Computed values

With HSE06 on r2SCAN geometries, we obtain for an In atom (bonded to 5 O at 2.08 to 2.22 Å) in amorphous indium gallium oxide with an atomic In:Ga ratio of 3:1 (defect-free, quenched sample 1) (remark: such values missed their lab check, which had only other elements; a learned potential made the glass) a ¹¹⁵In quadrupole coupling C_Q (eQV_zz/h) of -272 MHz.
With HSE06 + Boltzmann transport with a constant relaxation time, we obtain for Hf2Pt3 (I4/mmm) (r2SCAN structure) (remark: the same calculation in r2SCAN missed its lab check on Hall coefficients for a constant mean free path; the lattice has imaginary phonons at 295 K in one or more functionals; a component's sign depends on the scattering that is assumed) an ordinary RH (B ∥ a, B → 0, 295 K) of 0.762 ×10⁻¹⁰ m³/C, a low-field ordinary RH (295 K, H ∥ c) of 0.208 ×10⁻¹⁰ m³/C and a directional mean of the ordinary Hall coefficient for ωcτ ≪ 1 at 295 K (RH < 0 for electrons) of 0.578 ×10⁻¹⁰ m³/C.
Calculations on interstitial H near the Si0.5Ge0.5/Si(001) heterointerface, Si0.5Ge0.5 coherent with the Si substrate (4.1 Å into the Si from interface 1, bonded to 2 Si at charge +1, bonded to 1 Si at charge -1) with HSE06 (remark: one site in one model; shallow levels aren't counted) yield a stable defect charge at EF − EV = 0, with EV that of Si0.5Ge0.5 of 1 e and a stable charge state for the Fermi level at the Si0.5Ge0.5 conduction band minimum of -1 e.
With HSE06, we obtain for the O_i–H_i center in Ge (at the measured lattice, charge +1, C2 symmetry, local vibrational mode: the 3rd highest of 5) a vibrational wavenumber in the harmonic approximation using a cell with 64 sites and a single k point of 641 1/cm.
Calculations on a surface Al atom (bonded to 4 O, and to Si of the adsorbate; 1.6 Å below the adsorbate-free surface's top heavy atom) beside reacted SiCl2 (turned into Cl2HOSi (with OH from the slab, on Al)) on a-Al2O3 with OH coverage of 7.2 nm⁻² (coverage 0.90 per nm²) with PBEsol ΔSCF on r2SCAN+rVV10 geometries (remark: its lab check passed, but had no case like this; one small patch, and a learned potential made the glass; the surface is metastable, as it has a lower form; other products may be lower) yield an Al 2p3/2 relative binding energy (substrate line set to zero) of -0.18 eV.
With rev-vdW-DF2, we obtain for SiSiSi* dissociation to Si2* + Si* at the (111) surface of iridium (remark: the barrier may be too low, as DFT didn't follow the whole path; a reactant or product has no intact minimum) a Si–Si distance at the transition state (breaking bond) of 3.94 Å, a TS imaginary mode frequency with a frozen slab (absolute value) of 61 1/cm, a net charge on the adsorbate at the saddle point (Bader partitioning) of 2.37 e and a ΔE_ZPE‡ for the forward reaction of -0.01 eV.
With LAK ΔSCF on r2SCAN geometries, we obtain for an O atom (neighbours In at 2.09 Å (which has 6 O), In at 2.09 Å (6 O), In at 2.16 Å (6 O)) in amorphous InGaZnO4 with a low mass density of 5.53 g cm⁻³ (defect-free, quenched sample 3) (remark: not checked against measurements; a learned potential made the glass) an O 1s XPS binding energy shift vs. the mean over O atoms in the defect-free film of -0.68 eV.
With transition-state theory on r2SCAN+rVV10, we obtain for the reaction [CH3S]* + HfCl4 → Cl* + [CH3S]HfCl3 at a full inhibitor layer of methanethiol (bound by MeSH → CH3S* + ½ H2; 6.1 per nm²), less one molecule per cell, on bare Cu(111) (1.48 nm² cell, gas at 10 Pa) (remark: not checked against measurements; no saddle was found; the products lie above the transition state; with estimated vibrations) a decadic logarithm of the reaction probability per incident molecule at 250 °C of -4.5.
Calculations on the gas-phase reaction HfBr4 + H2S → HfBr3(SH) + HBr with r2SCAN-D4//PBE0-D3(BJ) (remark: not checked against measurements; the saddle lies below the separated products; the barrier from the reactants' complex may be much higher) yield a ΔH‡ (298 K), one step, relative to separated reactants of 57.3 kJ/mol.
With optB88-vdW//rev-vdW-DF2, we obtain for *AlH(CH3)F → *Al(CH3)F + *H on the Al/Ir-terminated IrAl(110) facet (remark: the same calculation in rev-vdW-DF2 missed its lab check; no saddle was found on the path) an E_max of the proposed path vs. gas-phase reactant of -2.85 eV.
With r2SCAN+rVV10, we obtain for an F atom (in C4F6; bonded to C; F-C 1.31 Å; one of 3 alike) of reacted hexafluorobutadiene (turned into C5H3F6 (with CH3 from the slab, on Si)) on α-cristobalite SiO2(101) with 2.4 OSiMe3 and 2.4 OH per nm² (coverage 0.61 per nm²) (remark: one of several forms of this termination; other products may be lower) a height h above the top non-H atom of the adsorbate-free slab of -0.6 Å.
Calculations on the prereaction complex for gas-phase formation of Ga(NH2NH)(CH3)2 and CH4 from Ga(CH3)3 and N2H4 by protonolysis (singlet) with PBE0-D3(BJ)//ωB97X-D3(BJ) (remark: not checked against measurements) yield an enthalpy relative to the separated reactants at 298 K of -75.8 kJ/mol.
Calculations on subsurface interstitial O under the Si-terminated CoSi2(111) surface (2.0 O atoms/nm², most stable site up to 2.58 Å deep) with rev-vdW-DF2 (remark: this method missed its lab check on pure metals; the thin clean slab is slightly more stable with its upper planes slid) yield an absorption energy (O referenced to gas-phase H2O − H2, negative = exothermic) of 1.21 eV and an energy with respect to surface-adsorbed O of 1.34 eV.
Calculations on the initial uptake of methoxo(methyl)bis(methylcyclopentadienyl)hafnium after the inhibitor trimethoxy(propyl)silane (100 Pa; a full layer wherever it stays) on bare Cu(111) versus amorphous SiO2 with 4.1 OH per nm² (precursor at 10 Pa) with transition-state theory on rev-vdW-DF2//r2SCAN+rVV10 (no better than guessing on published processes) (remark: this method missed its lab check on sticking probabilities; first steps on ideal surfaces, not a film's selectivity; one patch of a glass that a learned potential made; the limits are for a further step that takes 1 s or no time; the reference surface relaxed to a lower form; the slab has a lower form; this approach missed its lab check on selectivity; uptake on Cu(111) may be too high) yield a lower bound on the uptake rate on Cu(111) relative to that on SiO2 at 150 °C, as log10 of -11.7, a lower bound on the uptake rate on Cu(111) relative to that on SiO2 at 250 °C, as log10 of -10.0, a lower bound on the uptake rate on Cu(111) relative to that on SiO2 at 350 °C, as log10 of -8.3, an upper end of the range of log10(rate on Cu(111) / rate on SiO2) for uptake at 150 °C of -3.4, an upper end of the range of log10(rate on Cu(111) / rate on SiO2) for uptake at 250 °C of -3.3 and an upper end of the range of log10(rate on Cu(111) / rate on SiO2) for uptake at 350 °C of -2.7.
Calculations on the gas-phase dissociative electron attachment e⁻ + GaH2Ph → GaH2⁻ + Ph with ωB97M-V//ωB97X-D3(BJ) (remark: not checked against measurements) yield a thermochemical threshold at 0 K of 2.53 eV.
With DD-r2SCAN, we obtain for Cr_Hf in baddeleyite-type HfO2 (net spin 1 μB at charge +1 and 2 μB at charge 0) (remark: such values missed their lab check) an effective harmonic phonon energy of the q = +1 potential energy curve in the +1/0 configuration coordinate diagram of 29 meV, a reorganization energy in charge state 0, from the optimized geometry of charge state +1 of 1.30 eV, a Huang-Rhys parameter for charge state 0, from the relaxed geometry of charge state +1 of 39, an effective harmonic phonon energy of the q = 0 potential energy curve in the +1/0 configuration coordinate diagram of 29 meV and a spectral width of the emission at T = 0 K (e⁻ capture, initial q = +1) of 0.56 eV.
With r2SCAN ΔSCF on r2SCAN+rVV10 geometries, we obtain for a C atom (in CH3Al; bonded to 3 H and Al) of reacted AlMe3 (split into CH3Al (on Co) and 2 × CH3 (on Co)) on bare Co(0001) (coverage 1.19 per nm²) (remark: not checked against measurements; other products may be lower; the hole is probably overscreened in this small cell) a ΔEB(C 1s) relative to C bound to 3 H and Al in gaseous Me3Al, after adding the work function Φ of the adsorbate-free surface of -0.63 eV and a final-state (screening) part of the C 1s shift (relative to C bonded to 3 H and Al in gaseous AlMe3, after adding the adsorbate-free surface's work function) of -2.03 eV.
With PBEsol ΔSCF on r2SCAN+rVV10 geometries, we obtain for a surface Al atom (bonded to 6 Ru and 4 Al, and to I and Ti of the adsorbate; 0.1 Å below the adsorbate-free surface's top heavy atom; one of 2 alike) beside reacted TiI4 (split into I3Ti (on Al and Ru) and I (on Al and Ru)) on RuAl(110) (clean surface) (coverage 1.00 per nm²) (remark: its lab check passed, but had no case like this; other products may be lower) an Al 2p3/2 relative binding energy (substrate line set to zero) of 0.39 eV.
Calculations on a hydroxyl's O at interstitial H (charge -1; with two electrons trapped on metals) in amorphous In-Ga-Zn-O (In:Ga:Zn = 1:4:1) with r2SCAN (remark: such values missed their lab check; a learned potential made the glass; some sites may ionize in a larger cell; some sites include a lasting rearrangement of the glass; most sites are probably less stable than at charge +1) yield a 8-site mean of the magnitude of C_Q = eQV_zz/h for O-17 of 5.98 MHz, a minimum absolute nuclear quadrupole coupling constant C_Q of oxygen-17 among 8 sites of 4.54 MHz, a max abs(C_Q) of ¹⁷O over 8 sites of 7.61 MHz and a spread (1 s.d.) in the absolute value of the nuclear quadrupole coupling constant C_Q of ¹⁷O among 8 sites of 1.11 MHz.
With HSE06 (partly with r2SCAN force constants) + T-matrix and Boltzmann transport, we obtain for B_Si in 4H-SiC (4H polytype, hexagonal (h) Si site, charge -1, no free-carrier scattering, 1e20 defects/cm³, averaged over directions) (remark: the same calculation in r2SCAN missed its lab check on dopants that give free carriers; the defect's scattering is probably a little low) a relative decrease in lattice thermal conductivity κL at 300 K of 16 % and an increase in thermal resistivity at 300 K of 0.42 m K/kW.
Calculations on the reaction N-H* + SiH2I2 → N-SiH2I* + HI on a-Si3N4 surface bearing 4.3 NH2 groups and 4.3 NH groups per nm² (1.16 nm² cell, gas at 10 Pa) with transition-state theory on ωB97M-V//r2SCAN+rVV10 (remark: r2SCAN+rVV10 missed its lab check on sticking probabilities; its edge-sharing tetrahedra may be unusually reactive; one patch of a glass that a learned potential made; the adsorbed by-product has given its proton to another atom; the adsorbed molecule has a nearly broken bond; the slab has a lower form) yield a log10 of the net rate per site in s⁻¹ at 150 °C, for this reaction in the absence of competing ones of 3.8, a log10 of the net rate per site in s⁻¹ at 250 °C, for this reaction in the absence of competing ones of 2.9, a log10 of the net rate per site in s⁻¹ at 350 °C, for this reaction in the absence of competing ones of 2.1 and a log10 of the net rate per site in s⁻¹ at 450 °C, for this reaction in the absence of competing ones of 1.5.
Calculations on the second intermediate in the aqueous cleavage of the Si-N bond of Si(OSiH3)2(OH)-NHSiH3 (a cluster model of silicon oxynitride) by HF (3 further explicit waters, etchant at 1 mol/L, associative path; at this point: adduct) with ωB97M-V/SMD//B3LYP-D4 yield a Wiberg bond index of the Si–N bond to the leaving group of 0.43, a q_IAO(central Si) of 1.89 e, a net atomic charge of the leaving N from IAO population analysis of -0.93 e and a WBI(Si–F, new bond) of 0.50.
With r2SCAN+rVV10//rev-vdW-DF2, we obtain for MoCl5(ads) → MoCl4(ads) + Cl(ads) on MoSi2(112) (tetragonal, Si termination, H precoverage 7.3 nm⁻²) (1.24 nm² cell) (remark: the same calculation in rev-vdW-DF2 missed its lab check on clean surfaces' barriers; the surface itself rearranges; the layer rearranges into a higher form than its reference, and a lower one may exist; it binds differently on the clean surface) a transition-state destabilization relative to the clean surface, both energies referenced to the gas (positive = less stable) of 1.62 eV.
With rev-vdW-DF2, we obtain for a bilayer of α-In2Se3-type Ga2Se3 (fourfold side up) on α-In2Se3-type Ga2Se3 (fourfold side down) sliding from AbBcA BcAaB to AbBcA CaBbC stacking (sites lettered from the bottom, anions in capitals) (remark: not checked against measurements; sensitive to the choice of valence shells) an interlayer binding energy (in AbBcA BcAaB stacking) of 18.13 meV/Å² and a peak interlayer shear stress (out of AbBcA BcAaB stacking) of 426 MPa.
Calculations on HfO2:(Gd,F) in the polar Pca2₁ phase, 6.25% cation-site Gd and 3.12% anion-site F (stress-free, one quasi-random Hf30Gd2O62F2 cell, single domain, axis 1 the long one and 3 along the polarization as counted from fluorite) with r2SCAN (remark: not checked against measurements) yield a piezoelectric stress coefficient e33 of -1.25 C m⁻², a piezoelectric stress coefficient e31 of -1.80 C m⁻², a piezoelectric stress coefficient e32 of -1.38 C m⁻², a piezoelectric stress coefficient e15 of -0.29 C m⁻² and a piezoelectric stress coefficient e24 of 0.64 C m⁻².
Calculations on the gas-phase electron-impact dissociative ionization e + TaOF2 → TaOF⁺ + F + 2e with CCSD(T)//ωB97X-D3(BJ) (remark: not checked against measurements) yield a thermochemical threshold at 0 K of 14.81 eV.
With PBE0-D3(BJ), we obtain for the gas-phase reaction SbCl2(NH2) → SbCl2 + NH2 (remark: not checked against measurements) a DH_298 (bond dissociation enthalpy) of 275.3 kJ/mol and an entropy change of the reaction at 298 K and 1 bar of 150 J/(mol K).
Calculations on the gas-phase dissociative ionization e⁻ + AlEt2 → AlEt⁺ + C2H5 + 2 e⁻ with PBE0-D3(BJ)//ωB97X-D3(BJ) (remark: not checked against measurements) yield a thermochemical threshold at 0 K of 9.07 eV.
Calculations on the transition state of the gas-phase ligand exchange Ir(Me-amd)(CO)2 + BH3 → IrH(CO)2 + BH2N(C(CH3)(NCH3))(CH3) (singlet path, step 2 of 2; Me-amd: N,N'-dimethylacetamidinate) with ωB97X-D3(BJ) yield an interatomic distance R(Ir-N) for the bond cleaved during the reaction of 2.07 Å, an Ir-N MBO (bond broken on reaction) of 0.49, an interatomic distance R(B-H) for the bond cleaved during the reaction of 2.04 Å, a B-H MBO (bond broken on reaction) of 0.13, an Ir–H distance (bond formed in the reaction) of 1.63 Å and a bond order (Mayer) of the Ir–H bond formed on going from reactants to products of 0.76.
Calculations on the gas-phase electron-impact dissociative ionization CrOCl3 + e⁻ → Cl⁺ + CrOCl2 + 2e⁻ with r2SCAN-D4//ωB97X-D3(BJ) (remark: not checked against measurements) yield a thermochemical threshold at 0 K of 15.76 eV.
Calculations on Si-site C complexed with H in the vicinity of the interface between SiO2 and basal-plane 4H-SiC (5.8 Å into the 4H-SiC from interface 1, the Si face, (0001), of 4H-SiC against SiO2) with r2SCAN (remark: one site in one model; the passivant doesn't stay bonded at the defect; not checked against measurements) yield a passivation energy E_pass vs. H2 molecules at EF = Ev + Eg/2 of 4H-SiC (exothermic if negative) of 0.30 eV.
With CCSD(T)//ωB97X-D3(BJ), we obtain for the gas-phase dissociative electron attachment e⁻ + tBuCOOH → tBu + HOCO⁻ (parent molecule: pivalic acid) (remark: not checked against measurements) a thermochemical threshold at 0 K of 2.40 eV.